SevenNet-l3i5 (machine-learned potential) predicts that In₈N₇Sb (space group Cm) has an incompressibility of 102 GPa. PBE gives Tl₂As₂HfS₆ (space group P-3) a harmonic mean of the directional hole effective masses of 0.580 m0, a G_Hill of 13.59 GPa, an E_VRH of 34.92 GPa, a single-crystal elastic constant C11 of 67.87 GPa and a single-crystal elastic constant C12 of 27.95 GPa.